[r²SCAN] Sc2Al3SiGe (space group P-1): largest Ge–ligand distance in the first coordination shell = 2.922 Å
[HSE06] Be2SnGePAs3 (space group P1): largest Ge–ligand distance in the first coordination shell = 2.451 Å
[PBEsol] SnSi6C3Ge4 (space group Cm), +1.5% [100] uniaxial strain: largest Ge–ligand distance in the first coordination shell = 2.771 Å
[r²SCAN+rVV10] SnGeSeTe (space group Pm), +1.5% biaxial strain parallel to (001): largest Ge–ligand distance in the first coordination shell = 2.776 Å, ε_⊥ (normal to the (001) plane) = -0.666 %
[r²SCAN+rVV10] ordered Sn0.5Ge0.5O (space group Pc), +0.5% biaxial strain parallel to (010): largest Ge–ligand distance in the first coordination shell = 1.937 Å, ε_⊥ (normal to the (010) plane) = -0.314 %
[r²SCAN] CoNi7Si2Ge2 (space group Pm), pressurized to 5 GPa: largest Ge–ligand distance in the first coordination shell = 2.709 Å, ΔV/V = -2.449 %
[r²SCAN] La2TiGeO7 (space group Cmc2_1): largest Ge–ligand distance in the first coordination shell = 2.073 Å
[r²SCAN+D3(BJ)] C4H6N2Te2Ge (space group Pmmn): largest Ge–ligand distance in the first coordination shell = 1.919 Å
[HSE06] HfTiGe2O8 (space group Imm2), -0.75% biaxial strain parallel to (001): largest Ge–ligand distance in the first coordination shell = 1.986 Å, ε_⊥ (normal to the (001) plane) = 0.504 %
[r²SCAN] Hf4Ti2SiGe3 (space group Amm2), +2.4% [100] uniaxial strain: largest Ge–ligand distance in the first coordination shell = 2.862 Å, mean lateral strain ε_lat = -0.640 %
[r²SCAN+rVV10] SnGeSSe (space group P2_1/m), -2% biaxial strain parallel to (001): largest Ge–ligand distance in the first coordination shell = 2.567 Å, ε_⊥ (normal to the (001) plane) = 1.006 %
[r²SCAN] γ-PbGe4O9, +3.6% [100] uniaxial strain: largest Ge–ligand distance in the first coordination shell = 1.960 Å, mean lateral strain ε_lat = -1.004 %
[r²SCAN] Y2Ni2CGe2 (space group C2/m), pressurized to 4 GPa: largest Ge–ligand distance in the first coordination shell = 2.408 Å, ΔV/V = -3.167 %
[r²SCAN+D3(BJ)] Ge2S2SeTe (space group Pm), +0.5% biaxial strain parallel to (100): largest Ge–ligand distance in the first coordination shell = 2.880 Å, ε_⊥ (normal to the (100) plane) = -0.309 %
[r²SCAN] ordered Mn8Sn0.5Ge0.5 (space group C2/m), +1.2% [010] uniaxial strain: largest Ge–ligand distance in the first coordination shell = 2.640 Å, mean lateral strain ε_lat = -0.394 %
[r²SCAN] ZrPtGe (space group Pnma), -1% biaxial strain parallel to (001): largest Ge–ligand distance in the first coordination shell = 2.879 Å, ε_⊥ (normal to the (001) plane) = 0.778 %
[HSE06] Ge6SSe3Te2 (space group P3m1), +2% biaxial strain parallel to (0001) (remark: doubtful: the result may have an error that comes from the set-up or the analysis): largest Ge–ligand distance in the first coordination shell = 3.114 Å
[r²SCAN] Ge3Si2C (space group Cm), pressurized to 3 GPa: largest Ge–ligand distance in the first coordination shell = 2.419 Å, ΔV/V = -2.689 %
[r²SCAN+rVV10] GeClBr (space group C2/m), pressurized to 6 GPa: largest Ge–ligand distance in the first coordination shell = 2.954 Å, ΔV/V = -18.98 %
[r²SCAN] Pd2Pt4Ge3 (space group Amm2): largest Ge–ligand distance in the first coordination shell = 2.836 Å
[r²SCAN+D3(BJ)] In4PbGe3Te4 (space group Pm), +2.25% biaxial strain parallel to (001): largest Ge–ligand distance in the first coordination shell = 2.785 Å, ε_⊥ (normal to the (001) plane) = -1.442 %
[HSE06] ordered Si0.5Ge0.4Sn0.1 (space group Imm2), pressurized to 6 GPa: largest Ge–ligand distance in the first coordination shell = 2.527 Å, ΔV/V = -6.245 %